- BiB4O6(OH)3 (No. 2): r2SCAN+rVV10 ⟨V_Bader⟩(Bi) 18.4 Å3, ⟨V_Bader⟩(H) 1.6 Å3, ⟨V_Bader⟩(B) 1.4 Å3, ⟨V_Bader⟩(O) 15.4 Å3
- LaNi2Zn2 (No. 139): r2SCAN worst-axis ρ_0λ 17.7 ×10⁻¹⁶ Ω m²